First-principles data

4H-SiC in P63mc, P on Si's site, 4H polytype, quasi-cubic (k) Si site, charge +1, no free-carrier scattering, 1e20 defects/cm³, 300 K, relaxation-time approximation
functional: r²SCAN + T-matrix and Boltzmann transport
remark: this method missed its lab check on dopants that give free carriers; the defect's scattering is probably a little low
phonon frequency (below which 50% of the heat is carried): 4.8 THz
phonon mean free path (below which 50% of the heat is carried): 880 nm